Calculated properties

Formula, Symmetry, Case, Functional, Valence band maximum below the vacuum level [eV]
ZnSnSbP, Cc, "(001)-oriented surface, terminated by a half-occupied layer of SbP, with ZnSn beneath, from the bulk band edges", HSE06 hybrid DFT, 5.00